Computed values

Compound  Space group  Method  Remark  net magnetic moment μ [Bohr magnetons per atom]
Ruddlesden–Popper Sr₃Ti₂O₇  #139  PBE0  -  0.00
SrP₆N₁₂H₄  #42  r²SCAN+rVV10  -  0.00
MgGaO(BO3)  Pnma  r²SCAN+rVV10  -  0.00
PtGe₄  #68  r²SCAN  -  0.00
YAuSi  P-62m  r²SCAN  -  0.00
NiIrB  #11  r²SCAN  -  0.00
Mn₄FeGa  #38  r²SCAN  the magnetic order is undecided  0.00
Sc₂SeS₂  #71  r²SCAN  -  0.00
Li3SbO4  P2/c  r²SCAN  -  0.00
LiNiSn2  Fm-3m  r²SCAN  -  0.00
CaSi₂O₅  #55  HSE  -  0.00
Sr₄AuZn₃  #123  r²SCAN  -  0.00
tetragonal Cr₅Si₃  -  r²SCAN  -  0.00
Sr₂CuO₂Br  #166  HSE  -  0.00
Mn₃WO₆  #148  r²SCAN+U+rVV10  the magnetic order is undecided  0.00
Sn2Te3  P-3m1  optB86b-vdW  -  0.00